| Compound | Symmetry | System | Functional | Result |
|---|---|---|---|---|
| MoCoAl₁₀ | R-3, no. 148 | -1% uniaxial strain along [1-100] | LDA | average DOS within approximately ±0.4 eV of the Fermi level 0.456 states/eV per atom; E(ε) − E(0) 0.446 meV per atom; uniaxial stress σ (positive in tension) -1.064 GPa |
| ordered AlTe₀.₅Se₀.₂₅S₀.₂₅ | P3m1, no. 156 | at 8 GPa | MACE-MPA-0+D3(BJ) (machine-learned potential) | lowest q = 0 optical phonon frequency ν_opt (minus sign if imaginary) 37.91 cm-1 |
| ordered Sn₀.₅Ge₀.₅O | Pmn2₁, no. 31 | - | rVV10 | volumetric mass density 4.962 g/cm^3; average distance from each atom to its closest neighbor 2.034 Å; length of lattice vector a 3.294 Å; lattice constant b 9.807 Å; lattice constant c 4.627 Å; O-site bond length averaged over the 3 nearest neighbours 2.076 Å |
| Al₃PAsSb | Cm, no. 8 | - | MS2 | ΔEf -0.49 eV/atom |